First-principles data

| compound | symmetry | case | functional | result |
|---|---|---|---|---|
| 3R-MoS2 | R3m | sheet, 3 layers | LDA | calculated electronic band gap 0.95 eV |
| Ta3Nb4VC8 | Cm | - | PBEsol | atomic volume 11.1 Å³ per atom |